Formula & Case & Functional & d$_{min}$(O–Ir), adsorbate O to surface Ir [Å] \\
\hline
adsorbed O atom on Ir(111) in the presence of preadsorbed ethylcyclopentadienyl (1.2 nm⁻²) & supercell area of 1.61 nm² & rev-vdW-DF2 & 2.05 \\